formula, case, functional, remark, result
TiO2 in the anatase structure with Ti-site substitution of 6 Zr per 8 f.u., "single SQS, zero stress, space group P-1", r2SCAN+rVV10, not checked against measurements, average Ti–ligand bond length 1.974 angstrom; shortest Ti–ligand distance 1.936 angstrom; Ti effective coordination number 5.9; maximum Ti displacement from the ideal position 0.06 angstrom; average Zr–ligand bond length 2.083 angstrom; shortest Zr–ligand distance 2.034 angstrom
α-PbO2-structured TiO2 with 1 Ti replaced by Sb and 1 O replaced by N in a cell of 8 formula units, "most stable configuration found, fully relaxed cell, P1 symmetry", r2SCAN+rVV10, not checked against measurements; the α-PbO2-type cell's phonons weren't tested, average Ti–ligand bond length 1.947 angstrom; Ti effective coordination number 5.5; average Sb–ligand bond length 1.998 angstrom; Sb effective coordination number 6
r-TiO2 (rutile phase), "(111)-oriented film, in-plane lattice parameters fixed to those of SnO2, space group Cc (No. 9)", r2SCAN+rVV10, not checked against measurements, average Ti–ligand bond length 1.944 angstrom; shortest Ti–ligand distance 1.846 angstrom; Ti effective coordination number 5.2; maximum Ti displacement from the ideal position 0.22 angstrom; maximum O displacement from the ideal position 0.06 angstrom
brookite TiO2 with 1 Ca for Ti and 1 O vacancy in 8 formula units, "lowest arrangement found, stress-free, space group P1", r2SCAN+rVV10, not checked against measurements; the brookite cell is partly reconstructed; the brookite cell's phonons weren't tested, average Ti–ligand bond length 1.905 angstrom; Ti effective coordination number 5; average Ca–ligand bond length 2.299 angstrom; Ca effective coordination number 6.6
rutile TiO2 with 2 Y for Ti and 1 O vacancy in 8 formula units, "lowest arrangement found, (110) film at 0% biaxial strain, space group Imm2", r2SCAN+rVV10, not checked against measurements; for one orientation of the dopants, average Ti–ligand bond length 1.905 angstrom; shortest Ti–ligand distance 1.763 angstrom; Ti effective coordination number 4.9; maximum Ti displacement from the ideal position 0.45 angstrom; average Y–ligand bond length 2.239 angstrom; shortest Y–ligand distance 2.201 angstrom
brookite TiO2 with 1 Al for Ti and 1 F for O in 8 formula units, "lowest arrangement found, stress-free, space group P1", r2SCAN+rVV10, not checked against measurements; the brookite cell's phonons weren't tested, average Ti–ligand bond length 1.935 angstrom; Ti effective coordination number 5.6; average Al–ligand bond length 1.889 angstrom; Al effective coordination number 6
brookite TiO2 with 1 Hf for Ti in 8 formula units, "stress-free, space group P1", r2SCAN+rVV10, not checked against measurements; the brookite cell's phonons weren't tested, average Ti–ligand bond length 1.945 angstrom; Ti effective coordination number 5.7; average Hf–ligand bond length 2.057 angstrom; Hf effective coordination number 5.9
TiO2 in the anatase structure with Ti-site substitution of 2 Hf per 8 f.u., "single SQS, zero stress, space group C2/m", r2SCAN+rVV10, not checked against measurements; functionals give different space groups, average Ti–ligand bond length 1.952 angstrom; shortest Ti–ligand distance 1.896 angstrom; Ti effective coordination number 5.9; maximum Ti displacement from the ideal position 0.07 angstrom; average Hf–ligand bond length 2.053 angstrom; shortest Hf–ligand distance 2.028 angstrom